Computed values

formula	space group	method	result
C3H5AgOS2	P21/c	r2SCAN+rVV10	root-mean-square displacement of silver atoms along a at 298 K 0.184 angstrom; root-mean-square displacement of silver atoms along b at 298 K 0.165 angstrom; r.m.s. amplitude of thermal vibration of Ag along the c-axis at T = 298 K 0.173 angstrom; root-mean-square displacement of hydrogen atoms along a at 298 K 0.248 angstrom; root-mean-square displacement of hydrogen atoms along b at 298 K 0.232 angstrom; r.m.s. amplitude of thermal vibration of H along the c-axis at T = 298 K 0.253 angstrom
BaCu2O4	I41/a	HSE	electronic contribution to the dielectric constant 6.33; refraction index 2.52; Δn 0.563; below-bandgap Fresnel reflectance 0.186; α_el 14.2 Å³ per formula unit